At the GLLB-SC level, PbSn3O4 (Cm) (external pressure of 1 GPa) (remark: doubtful) shows a hole mass (harmonic mean over directions) of 1.870 m_e. According to GGA-PBE, InGa2Al2As5 (Cm) (+2% uniaxial strain along [010]) has a hole mass (harmonic mean over directions) of 0.094 m_e, an energy relative to the unstrained cell of 2.785 meV/atom and a uniaxial stress, positive in tension of 1.817 GPa.